Simulation summary

| Crystal | Space group | Case | Theory | Remark | Result | lab value |
|---|---|---|---|---|---|---|
| Cu<sub>2</sub>SSe<sub>3</sub>SiZn | #8 | (010) slab, 7.7 Å slab | HSE06 | - | theoretical band gap 2.32 eV | - |
| Y3Au2Ga | P4/mmm | (110) surface, 7.5 Å film | r2SCAN | - | surface energy 1.11 J/m² | - |
| FeMoTa<sub>2</sub> | #225 | - | r2SCAN | - | formation energy -0.07 eV per atom | - |
| rutile SnO2 | P42/mnm | Si substituting for O, 1 in 16 | AM05 | - | theoretical widest gap near the Fermi level 1.051 eV; theoretical gap between filled and empty levels 0.000 eV | undoped SnO2 (P42/mnm): band gap = 3.47 eV (298 K) |
| MnTa<sub>2</sub>W | #123 | (110) slab, 4.4 Å slab | PBEsol | - | mean distance to the nearest neighbour 2.510 Å; distance between the film's outermost nuclei 2.127 Å; shortest distance between two atoms 2.468 Å | - |
| theta-Al<sub>2</sub>Cu | #140 | Sb dopant on an Al site, doped with 25% antimony | WC | - | density of states within about 0.4 eV of the Fermi level 0.313 states/eV per atom | - |
| K3CrH6 | Fm-3m | (110) surface, 8.9 Å film | r2SCAN | - | surface energy 0.43 J/m² | - |
| S<sub>6</sub>Se<sub>2</sub>Sn<sub>3</sub>V | #10 | Ga dopant on a Sn site (site 2 of 3), substituted fraction x = 1/6 | MACE-MPA-0 (machine-learned potential) | doubtful: it includes the strain energy of another functional's geometry | substitution energy 0.22 eV | - |
| CoMoAs2 | P63/mmc | (10-10) surface, 8.9 Å film | r²SCAN+rVV10 | doubtful: it includes the strain energy of another functional's geometry | surface energy 1.98 J/m² | - |
| AgTaZr | #129 | - | EAM (force field) | - | lowest optical phonon at the zone centre (negative if imaginary) 72.49 cm⁻¹ | - |
| CaRhSb2 | P4/nmm | (100) surface, 8.6 Å film | BLYP | - | work function 3.57 eV | - |
| InTiZr<sub>4</sub> | #10 | - | HISS | - | density of states within about 0.4 eV of the Fermi level 0.775 states/eV per atom | - |
| Fe<sub>2</sub>Pd | #227 | - | MS2 | - | density of states within about 0.4 eV of the Fermi level 0.672 states/eV per atom; spin polarisation near the Fermi level -5.69 %; largest spin moment on one atom 2.515 μB | - |
| Zn2SSe | Pm | neutral Se-on-S antisite (site 3 of 4), 32-atom cell, from the pure elements | PBEsol | - | formation energy 0.34 eV | - |
| Fe<sub>3</sub>Ti<sub>2</sub>Zr | #123 | (110) slab, 8.4 Å slab | BEEF-vdW | - | work function 4.42 eV | - |
| HfTa5N6 | P-3m1 | P substituting for N (site 3 of 3), 1 in 24 | PBEsol | - | substitution energy 2.55 eV | - |
| Cd<sub>2</sub>Se<sub>4</sub>Sn | #82 | - | PET-OMAD-S (machine-learned potential) | - | shear modulus (Hill average) 15.06 GPa; Young's modulus (Hill average) 38.74 GPa; elastic constant C11 43.50 GPa; elastic constant C12 29.31 GPa; elastic constant C13 22.07 GPa; elastic constant C33 39.78 GPa | - |
| AlCaPt | #57 | (010) slab, 11.3 Å slab | PBEsol | doubtful | density of states within about 0.2 eV of the Fermi level 0.484 states/eV per atom | - |
| PtSiTi | #62 | neutral Si on the Pt site, 24-atom simulation cell, with respect to the elemental phases | SevenNet-l3i5 (machine-learned potential) | - | formation energy 1.94 eV | - |
| Cu<sub>2</sub>Mg | #194 | - | HSE06 | - | density of states within about 0.4 eV of the Fermi level 0.298 states/eV per atom | - |
| B<sub>4</sub>OsPu | #65 | - | PBEsol | not the ground state | volume 10.0 Å³ per atom | - |
| As<sub>3</sub>Be<sub>4</sub>Rb | #12 | - | HSE06 | - | theoretical band gap 0.98 eV | - |
| PRhTa | #157 | - | r2SCAN | - | lattice constant a 6.237 Å; lattice constant c 3.793 Å | - |
| Pd7Sn | Fm-3m | Sb substituting for Sn, 1 in 4 | r2SCAN | - | lattice constant a 7.921 Å; mean distance from the doped site to its 12 nearest neighbours 2.800 Å; change in volume per atom 0.086 % | - |
| AgIn<sub>2</sub>Ni | #44 | - | HSE06 | - | theoretical band gap 0.00 eV | - |
| BaIn<sub>2</sub>Ir | #63 | (001) slab, 16.1 Å slab | r2SCAN | - | surface energy 0.80 J/m² | - |
| CaCoGe<sub>2</sub>Ni | #119 | - | r2SCAN | - | density of states within about 0.2 eV of the Fermi level 0.439 states/eV per atom; spin polarisation near the Fermi level 16.26 %; largest spin moment on one atom 1.071 μB | - |
| BBaCuSe<sub>3</sub> | #12 | (001) slab, 21.2 Å slab | vdW-DF | - | surface energy 0.25 J/m² | - |
| Ba3CaNi | R-3m | Zn substituting for Ni, 1 in 7 | PET-OMat-S (machine-learned potential) | - | substitution energy -0.19 eV | - |
| AsNb<sub>4</sub>Ni | #124 | - | HSE06 | - | density of states within about 0.4 eV of the Fermi level 0.575 states/eV per atom | - |
| B3 OZn | - | As dopant on a Zn site, substituted fraction x = 1/16 | r²SCAN+rVV10 | - | theoretical widest gap near the Fermi level 1.291 eV; theoretical gap between filled and empty levels 0.000 eV | undoped OZn (zinc blende, F-43m): band gap = 3.27 eV |
| Pb2STe | R3m | (11-20) surface, 6.4 Å film | HISS | - | ionization potential 5.21 eV | - |